PtZr3 (Pm-3n) / DFT (r2SCAN) (remark: doubtful) / phonon-limited resistivity at 300 K: 94.3 μΩ cm
EuGe2-type BaSi2, -2.25% biaxial (11-20) strain at constant perpendicular cell length / DFT (PBEsol) / phonon-limited resistivity at 300 K: 25.1 μΩ cm
InO2SZr4 (P-6m2) / DFT (r2SCAN) / phonon-limited resistivity at 300 K: 167.4 μΩ cm
Al2GaLaPt (I4mm) / DFT (PBEsol) / phonon-limited resistivity at 300 K: 28.7 μΩ cm
C3NbTaTi (Imm2) / DFT (r2SCAN) / phonon-limited resistivity at 300 K: 18.8 μΩ cm
BaGePRu2 (I4mm) / DFT (PBEsol) / phonon-limited resistivity at 300 K: 21.8 μΩ cm
GeSiW (I4mm) / DFT (r2SCAN) / phonon-limited resistivity at 300 K: 14.9 μΩ cm
IrPtVW (Pmmm), cell parameters taken from VWIrNi / DFT (r2SCAN) / phonon-limited resistivity at 300 K: 7.7 μΩ cm
NbTa2Ge2Si4 (C222) / DFT (PBEsol) / phonon-limited resistivity at 300 K: 39.0 μΩ cm
Rh6TaW (P-6m2) / DFT (PBEsol) / phonon-limited resistivity at 300 K: 13.3 μΩ cm
AgCuIr2 (P4/mmm) / DFT (r2SCAN) / phonon-limited resistivity at 300 K: 24.3 μΩ cm
HfTiZrPd (P4mm) / DFT (r2SCAN) / phonon-limited resistivity at 300 K: 45.0 μΩ cm
N3Sc2Zr (Immm) / DFT (PBEsol) / phonon-limited resistivity at 300 K: 10.4 μΩ cm
CdIr2Y2 (Immm) / DFT (PBEsol) / phonon-limited resistivity at 300 K: 63.6 μΩ cm
CNbSiZr (P63mc), cell parameters taken from ZrNbAlC / DFT (r2SCAN) / phonon-limited resistivity at 300 K: 31.6 μΩ cm
CuSb3Zr2 (P-4m2) / DFT (r2SCAN) / phonon-limited resistivity at 300 K: 40.0 μΩ cm
Ta4W5 (P-3m1) / DFT (PBEsol) / phonon-limited resistivity at 300 K: 5.1 μΩ cm
BaAgGaSn2 (I4mm) / DFT (PBEsol) / phonon-limited resistivity at 300 K: 19.4 μΩ cm
Ca2Au3Ga (Cm) / DFT (r2SCAN) / phonon-limited resistivity at 300 K: 31.3 μΩ cm
NbNiTa (Fmmm) / DFT (PBEsol) / phonon-limited resistivity at 300 K: 55.6 μΩ cm
CuPd6Pt (Fm-3m) / DFT (r2SCAN) / phonon-limited resistivity at 300 K: 10.0 μΩ cm
C2Zr3 (C2/m) / DFT (PBEsol) / phonon-limited resistivity at 300 K: 21.1 μΩ cm
Hf4Al2CN (P-3m1) / DFT (r2SCAN) / phonon-limited resistivity at 300 K: 24.8 μΩ cm
Hf2Ti2CN3 (Pmmm), on the lattice of Hf2Zr2CN3 / DFT (PBEsol) / phonon-limited resistivity at 300 K: 27.5 μΩ cm